DFT results

| Compound | Space group | Case | Method | Calculated band-gap energy [eV] |
|---|---|---|---|---|
| InAl4P2As3 | R3m | uniaxial strain ∥ [0001]: +2% | PBEsol | 0.6 |
| Ge2SnSe2Te | Imm2 | +3% shear strain between [001] and [100] | rev-vdW-DF2 | 0.3 |